a free-standing (111) film of 5 cation layers cut from monoclinic (P21/c) Hf0.5Zr0.5O2, Hf and Zr in alternate planes, with 4 × (O added as a peroxide) on each face per 49 Å² cell; r2SCAN+rVV10 (remark: not checked against measurements; the k-mesh can miss a band edge); electron affinity (from the bulk band edge, face with the higher vacuum level): 4.13 eV; electron affinity (from the bulk band edge, face with the lower vacuum level): 3.99 eV
free-standing HfO$_{2}$ slab (parent phase: tetragonal P42/nmc, orientation: (100), cation layers: 8), indexed on a 3.6 × 3.6 × 5.2 Å cell, with 1 HF taken up on each face per 37 Å² cell; one-shot HSE06 on r2SCAN+rVV10 orbitals and geometries (remark: not checked against measurements; it may have no barrier to the lower form; sensitive to the arrangement of H; only metastable; the k-mesh can miss a band edge); electron affinity (from the bulk band edge, mean of both faces): 1.99 eV